Calculated properties

GdOF (R-3m, no. 166) by BEEF-vdW -> maximum spin magnetic moment on a single atom 6.760 Bohr magnetons